Computed values

Calculations on an As dangling bond (backed by one Al, one Ga and one In) with added NH2 near the interface of Al2O3 on As-terminated In0.5Ga0.5As(001) (0.8 Å into the In0.5Ga0.5As from interface 2, the lower As-terminated (001) face of In0.5Ga0.5As against Al2O3) with HSE (remark: one site in one model; the defect moves or rebonds away from this site; the site was built around H, so may be tight; a lower structure may be missing; the passivant also bonds to other atoms; not checked against measurements) yield a binding energy of NH2 (positive for bound) referenced to the free NH2 radical, E_F at the valence-band maximum of In0.5Ga0.5As of 2.29 eV and a passivation energy relative to a free NH2 radical (positive for binding), mid-gap Fermi level in In0.5Ga0.5As of 2.55 eV. With HSE, we obtain for a Si dangling bond (backed by three Si, a centre of the Pb family) with added NH2 near the interface of SiO2 on Si0.75Ge0.25(110) strained to Si (0.8 Å into the Si0.75Ge0.25 from interface 2) (remark: one site in one model; the site was built around H, so may be tight; a lower structure may be missing; its depth differs with its charge; not checked against measurements) an E_B vs. free NH2 radical, positive if bound, constant charge 0 of 3.24 eV, a binding energy of NH2 (positive for bound) referenced to the free NH2 radical, E_F at the valence-band maximum of Si0.75Ge0.25 of 3.24 eV, a passivation energy relative to a free NH2 radical (positive for binding), mid-gap Fermi level in Si0.75Ge0.25 of 3.24 eV and a binding energy of NH2 (positive for bound) referenced to the free NH2 radical, E_F at the conduction-band minimum of Si0.75Ge0.25 of 3.20 eV.